Simulation summary

Task: estimate the DFT (PBE) result for O2 Rb1 Sb1 (C2/c).
Answer: electron band mass 1.06 m_0